First-principles data

formula  space group  system  method  remark  result
GaSnTe₂  P4/mmm, no. 123  (110) slab, thickness t = 15.2 Å  LDA  -  density of states within about 0.2 eV of the Fermi level 0.510 states/eV per atom
R8 germanium  -  -  PBE  -  lattice constant a 10.02 Å; lattice constant c 5.970 Å
Ge₅SiN₈  Pm, no. 6  neutral germanium vacancy defect (site 1 of 5), 28-atom cell, μ_i = μ_i(pure element)  PBEsol  -  defect formation energy 9.45 eV
Hf₂TiSnS₈  Cm, no. 8  two-dimensional (2D) nanosheet, 2 monolayers  LDA  -  hole mass (harmonic mean over directions) 0.344 m_e
delta1-molybdenum mononitride  -  (112̄0) slab, thickness t = 4.3 Å  PBEsol  -  surface energy 2.35 J/m2
ZrPtSi  Pnma  (010) surface, 7.8 Å film  LDA  -  surface energy 2.64 J/m2
chalcopyrite copper aluminum selenide  -  (110) slab, thickness t = 5.9 Å  PBE  -  ionization energy 5.23 eV
TiNbRu4Al2  R-3m  neutral B interstitial, 32-atom cell, from the pure elements  r²SCAN  doubtful: it includes the strain energy of another functional's geometry  defect formation energy 0.79 eV
Si₂CGe  Cm, no. 8  neutral carbon vacancy defect (site 1 of 3), 36-atom cell, μ_i = μ_i(pure element)  LDA  doubtful  defect formation energy -0.57 eV
Si₂GeSn  Cm, no. 8  -  PBEsol  -  energy of formation 0.22 eV/atom
elpasolite Rb₂KVF₆  -  oxygen on the fluorine site, x_O = 16.7%  RPBE  -  density of states within about 0.4 eV of the Fermi level 0.040 states/eV per atom; spin polarisation near the Fermi level 99.79 %; net spin moment of the cell 1 μB; largest spin moment on one atom 0.707 μB
CaCd3  -  (111) film, about 13 Å thick  PBEsol  -  work function 3.41 eV